{"compound": "m-ZrO₂", "system": "interstitial hydrogen atom (Hᵢ), charge -1, atom: Zr with 1 H at 2.00 Å and 7 O at 2.07 to 2.36 Å, 2.0 Å from the defect", "method": "r2SCAN meta-GGA", "Bader charge of Zr (ground state) [e]": 2.58, "change in the Bader charge of Zr (from the perfect crystal) [e]": -0.08}